Simulation summary

According to PBEsol on HSE06 geometries, a pair made of interstitial H and a Mg vacancy in MgO (magnesium oxide) (charge 0, spin 1/2, about C4v symmetry, nucleus: Mg with 6 O at 2.04 to 2.15 Å, 2.14 Å from the atom with the most spin, mean of 4 alike) (remark: HSE06, which gave the structure, may spread the hole too far; the isotropic part lacks core polarization) has an isotropic HFCC of magnesium-25 of 1.83 MHz and an axial component b of the ²⁵Mg hyperfine tensor (A∥ = A_iso + 2b) of -0.11 MHz. At the hybrid DFT (HSE06) level, a substitutional Ta impurity at the Ba site in tetragonal barium titanate [P4mm] (remark: the perfect host is probably unstable at 0 K) shows a FWHM at 300 K of the luminescence from hole capture by a centre of charge +2 of 0.72 eV.